Calculated properties

crystal  space group  system  method  remark  result
SnSi₂  P6/mmm  -  PET-OMAD-S (machine-learned potential)  -  formation energy from the elements 0.32 eV per atom
Ba4Ti3O10  Cmce  -  rigid-ion Morse (force field)  doubtful  mean atomic volume 13.9 Å^3/atom
Sr₂MoTiO₆  P4/mmm  -  PET-OMat-S (machine-learned potential)  -  C44 71.07 GPa; Poisson's ratio (Hill) 0.281; longitudinal sound velocity vl (polycrystalline) 7.005 km/s; polycrystalline transverse sound velocity 3.865 km/s; Debye temperature from elastic constants 547.7 K
MgAg₆  I4/mmm  -1% [100] uniaxial strain  PBEsol  -  c lattice constant 27.81 Å; density ρ 9.453 g/cc; mean distance to the closest neighbouring atom 2.857 Å; smallest first-neighbour distance of magnesium 2.860 Å; first-shell Mg bond distance (max.) 2.928 Å; average lateral strain 0.388 %
HfWSi₄  C2/m  -  PET-MAD-S 1.6 (machine-learned potential)  -  lowest ω_opt(Γ) (< 0 if imaginary) 143.5 1/cm
ZrNbN₂  P6̄m2  +2.4% [112̄0] uniaxial strain  LDA  -  electronic density of states near the Fermi level (within about 0.2 eV) 0.418 states/eV per atom; mean carrier speed at the Fermi energy 4.139 10⁵ m/s
AlSbNP  P3m1  -  PBE+D3(BJ)  -  electronic density of states near the Fermi level (within about 0.2 eV) 0.169 states/eV per atom; mean carrier speed at the Fermi energy 5.403 10⁵ m/s
Y3SiN4Br  P-43m  +1.5% shear strain between [110] and [001]  PBE  -  mean distance to the closest neighbouring atom 2.117 Å; smallest first-neighbour distance of bromine 2.619 Å; first-shell Br bond distance (max.) 2.728 Å